Computed values

a BaAcS₂(101̄4) slab (R3̄m) was studied in DFT (r2SCAN), where its γ_surf equals 0.52 J/m2.
a Si₁₅O₈N₁₄(310) slab (Cc) was studied in DFT (r2SCAN) (remark: perhaps lowered by a distortion), where its γ_surf equals 2.13 J/m2.
Within DFT (r2SCAN), a Sr₂Sc₂O₅(100) slab (C2/m) is found to have a γ_surf of 0.84 J/m2.
Within DFT (r2SCAN), a Hf₃BN(103̄) slab (P2₁/m) is found to have a γ_surf of 2.27 J/m2.
a Sr₂CaO₃(011̄3) slab (P3̄m1) was studied in r2SCAN+rVV10, where its γ_surf equals 0.95 J/m2.
a Zr₂AlSi₃(111) slab (Amm2) was studied in DFT (r2SCAN), where its γ_surf equals 1.56 J/m2.
The (010) surface of AcSi (Cmcm) was studied in r2SCAN+rVV10, where its γ_surf equals 0.95 J/m2.
a Pb₃Pt₂Sn₅O₂₀(100) slab (Cmmm) was studied in DFT (r2SCAN), where its γ_surf equals 1.19 J/m2.
The (113) surface of Rh5AgIn6 (Pmmm) was studied in r2SCAN+rVV10, where its γ_surf equals 1.31 J/m2.
Within DFT (r2SCAN), a Mg₃Sc₂Hf₃O₃N₅(111) slab (P4/mmm) is found to have a γ_surf of 1.61 J/m2.
a SnSi₉(011) slab (Imm2) was studied in DFT (r2SCAN) (remark: may be polar), where its γ_surf equals 1.31 J/m2.
Within DFT (r2SCAN), a CsLuO₂(111) slab (I4̄2d) is found to have a γ_surf of 0.95 J/m2.
Within r2SCAN+rVV10, an AcSi₂(112) slab (P4₂/mmc) is found to have a γ_surf of 0.85 J/m2.
a Ti₁₀Ge₅N₁₈(001) slab (Cm) was studied in DFT (r2SCAN), where its γ_surf equals 0.07 J/m2.
Within DFT (r2SCAN), the (011) surface of La2AgSbO6 (P21/c) (remark: perhaps lowered by a distortion) is found to have a γ_surf of 0.91 J/m2.
Within DFT (r2SCAN), the (10-12) surface of KSnP (P63mc) (remark: may be polar) is found to have a γ_surf of 0.54 J/m2.